| formula | symmetry | system | theory | result |
|---|---|---|---|---|
| RuPdZnPb | P4mm | -1.6% biaxial strain in the (001) plane | PET-MAD-S 1.6 (machine-learned potential) | energy relative to the unstrained cell 4.932 meV/atom; mean in-plane stress, positive in tension -2.865 GPa |
| W2SSe3 | P2/m | ε_biax = +2% in the (001) plane, all other strains zero | PBE+D3(BJ) | energy relative to the unstrained cell 11.36 meV/atom; mean in-plane stress, positive in tension 4.641 GPa |
| SnSiGe2 | Fmm2 | +3% biaxial strain in the (001) plane, other dimensions held | PET-OMAD-S (machine-learned potential) | energy relative to the unstrained cell 17.91 meV/atom; mean in-plane stress, positive in tension 3.390 GPa |
| Pb8SeTe7 | C2/m | -1.6% uniaxial strain along [010] | PET-MAD-S 1.6 (machine-learned potential) | energy relative to the unstrained cell 0.949 meV/atom; uniaxial stress, positive in tension -0.552 GPa |